According to PBEsol ΔSCF on r2SCAN+rVV10 geometries, a Ga atom (bonded to O of the surface) of reacted GaMe (split into GaHO (with OH from the slab, with no bond to the surface) and CH3 (on Si)) on α-cristobalite SiO2(101) with 4.9 single silanols per nm² (coverage 0.61 per nm²) (remark: not checked against measurements; other products may be lower) has a core-level Ga 2p3/2 binding-energy shift (relative to Ga bonded to C in gaseous GaMe) of -0.43 eV. According to DFT (r2SCAN), a Zn atom (bonded to 4 O; 3.67 Å from the defect) at an O vacancy holding one H (charge -1; as H on metal; the missing O was bonded to 3 In and 1 Zn; nearest metals In at 1.7 Å, Zn at 2.0 Å, In at 2.5 Å, In at 2.7 Å and In at 2.8 Å) in underdense amorphous InGaZnO4 of density 5.53 g/cm³ (remark: such values missed their lab check; a learned potential made the glass; it may ionize in a larger cell; metals trap two of the electrons, and in HSE06 such forms are almost never as stable as charge +1) has a nuclear quadrupole coupling constant C_Q of ⁶⁷Zn of 23.5 MHz and a η_Q of 0.73.